Calculations on the aqueous cleavage of the Si-N bond of Si(NH2)3-NHSi(OH)3 (a cluster model of silicon nitride) by HF with H3O⁺ (3 further explicit waters, etchant at 1 mol/L, its parts already together, associative path) with PBE0-D3(BJ)/SMD//B3LYP-D4 (remark: this method missed its lab check; probably overstates the barrier, as another protonated group would leave first; ωB97M-V's Si-N barriers are far below those from measured etch rates) yield a Gibbs energy barrier at 25 °C (largest rise from the reactants or any minimum reached first) of 51.9 kJ/mol and a log10 of the Eyring rate per bond in s⁻¹ (25 °C, 1 mol/L of preassociated etchant) of 3.7.

With PBE0-D3(BJ)//ωB97X-D3(BJ), we obtain for gas-phase silyl group transfer between Ti(CH3)Cl3 and SiH2Cl2 producing Ti(SiHCl2)(CH3)Cl2 and HCl (remark: not checked against measurements) a reaction enthalpy at 298 K of 172.4 kJ/mol.

With HSE06 on r2SCAN geometries, we obtain for an O atom (bonded to 1 In and 3 Zn; 3.08 Å from the defect) at an O vacancy (charge +2; the missing O was bonded to 4 Zn; nearest metals Zn at 2.0 Å, Zn at 2.4 Å, Zn at 2.8 Å, Zn at 2.8 Å and Zn at 3.1 Å) in amorphous In-Zn oxide (In:Zn = 1:2) (remark: such values missed their lab check; a learned potential made the glass; includes a lasting rearrangement of the glass) a quadrupole coupling C_Q of ¹⁷O of -2.56 MHz.

Calculations on the reaction SiH3N(CH3)2* → N(CH3)2* + SiH3* on Si-terminated CoSi2(111) precovered with 3.4 acac per nm² (1.49 nm² cell, acac: acetylacetonate) with harmonic transition-state theory on RPBE//rev-vdW-DF2 (remark: the surface itself rearranges; the layer rearranges into a lower form than its reference; an adsorbed state may be short-lived; it may split as it lands; the layer has a lower arrangement that the search missed; counts from the reactant's rearranged layer; the top may be too high, as its layer is in a higher form than the reactant's; may be too fast, as any rise to the separated fragments isn't counted; the reactant is unbound in this method, so this means little) yield a log10 of the forward rate constant in s⁻¹ (200 °C) of -30.0, a log10 of the forward rate constant in s⁻¹ (300 °C) of -23.2 and a log10 of the forward rate constant in s⁻¹ (400 °C) of -18.4.

Calculations on the reaction Hf* + 4 F* + 3 Ga(NMe2)3(g) → Hf vacancy + HfF(NMe2)3(g) + 3 GaF(NMe2)2(g) at a top Hf atom (originally bonded to 6 F) on HfF4 surface with (-111) orientation (simulation cell with a 1.78 nm² cross-section parallel to the surface) with HSE06-D3(BJ)//r2SCAN+rVV10 (remark: r2SCAN+rVV10 missed its lab check on which materials etch) yield an overall reaction energy per atom removed of 4.02 eV.

Calculations on aniline adsorbed on Cu(100), with half a layer of Cl in fourfold hollows (c(2×2)) (non-dissociative adsorption, θ = 0.99 nm⁻²) with r2SCAN+rVV10 yield a deformation energy of the surface of 0.01 eV, a deformation energy of the adsorbate of 0.01 eV, an interaction energy of the deformed adsorbate and surface of -0.54 eV and a nonlocal dispersion term of the adsorption energy of -0.35 eV.

With binary-encounter-Bethe (BEB) theory on G0W0 levels//ωB97X-D3(BJ), we obtain for gaseous GaCl(NH2)2 (name: diamidochlorogallium) (remark: not checked against measurements) a total electron-impact ionization cross section at 10 eV of 0.0206 Å², a total electron-impact ionization cross section at 12 eV of 0.472 Å², a total electron-impact ionization cross section at 15 eV of 1.94 Å², a total electron-impact ionization cross section at 20 eV of 4.50 Å², a total electron-impact ionization cross section at 30 eV of 8.01 Å² and a total electron-impact ionization cross section at 50 eV of 10.9 Å².

With HSE06-D3(BJ)//r2SCAN+rVV10, we obtain for the reaction AsH2C(CH3)3(g) + CH3* → AsHC(CH3)3* + CH4(g) (exchange with a surface group; the molecule's H atom bonds to the surface group's C atom, and the rest of the molecule stays on the surface) at a surface In atom on otherwise clean InP(111)A-2×2 (a neighbouring P bears H, 1.80 nm² cell) (remark: not checked against measurements) an activation barrier (from the adsorbed state) of 0.95 eV, a transition-state energy (relative to the separated reactants) of -0.08 eV and a reverse barrier (from the adsorbed products) of 1.53 eV.

With DD-r2SCAN, we obtain for Ag_C in cubic diamond (carbon) (net magnetization 2 μB (q = +1), 3 μB (q = 0)) (remark: the spin is unsure; such values missed their lab check) an emission width at 0 K (electron capture at charge +1) of 0.16 eV and an emission width at 0 K (hole capture at charge 0) of 0.18 eV.

With a collision-limit estimate on ωB97M(2)//PBE0-D3(BJ), we obtain for the gas-phase reaction WCl5(NCMe) → WCl5 + MeCN (NCMe: acetonitrile) (remark: not checked against measurements; spin-orbit coupling is treated only roughly) a log10 of an upper bound on the high-pressure rate constant in s⁻¹ (200 °C) of 8.7, a log10 of an upper bound on the high-pressure rate constant in s⁻¹ (300 °C) of 10.2 and a log10 of an upper bound on the high-pressure rate constant in s⁻¹ (400 °C) of 11.2.

Calculations on a near-interface V_O–F complex for SiO2 on Si0.75Ge0.25(001) pseudomorphically strained to Si (0.3 Å from interface 1 on the Si0.75Ge0.25 side) with hybrid DFT (HSE06) (remark: one site in one model; a metastable level; this method missed its lab check) yield a transition level above valence band of Si0.75Ge0.25 (+1/0) of 0.75 eV and a transition level above valence band of Si0.75Ge0.25 (0/-1) of 0.61 eV.

With HISS, we obtain for Au_Sn in rutile stannic oxide (P4_2/mnm) (net magnetization 1 μB (q = 0), 2 μB (q = -1)) (remark: the spin is unsure) a mass-weighted displacement ΔQ between the charge states (0/-1) of 1.83 amu^½ Å and a largest displacement of an atom between the charge states (0/-1) of 0.15 Å.

Calculations on an In atom (bonded to 6 O at 2.14 to 2.43 Å) in amorphous In-Ga-Zn oxide (In:Ga:Zn = 2:3:1) (defect-free, quenched sample 5) with LAK on r2SCAN geometries (remark: such values missed their lab check, which had only other elements; a learned potential made the glass) yield a quadrupole coupling C_Q of ¹¹⁵In of 213 MHz.

Calculations on a F_O-Ca_Al pair in α-aluminium oxide (R-3c) (charge +2, spin 1, about C1 symmetry, nucleus: F with 2 Al at 1.84 to 2.01 Å and 1 Ca at 2.10 Å, part of the defect, 5.7 Å from the atom with the most spin) with r2SCAN on HSE06 geometries yield a net spin on the atom (in its Voronoi cell) of 0.000 electrons.

Calculations on an Y_La-Al_La pair in A-lanthanum(III) oxide (charge -1, spin 1/2, about Cs symmetry, nucleus: La with 7 O at 2.34 to 2.74 Å, 3.98 Å from the atom with the most spin, mean of 2 alike) with DD-PBE0 on HSE06 geometries (remark: the isotropic part lacks core polarization) yield an isotropic ¹³⁹La hyperfine coupling a of 21.6 MHz and an axial ¹³⁹La hyperfine coupling b (A∥ = a + 2b) of -0.39 MHz.

Calculations on B trapped at a vacancy of Si in CoSi (P213) (B next to 7 Co and 6 Si) with DFT (r2SCAN) (remark: not checked against measurements) yield a binding energy of interstitial B to the vacancy (positive if they attract, without zero-point energy) of 4.05 eV and a binding energy of interstitial B to the vacancy (positive if they attract, with zero-point energy) of 4.12 eV.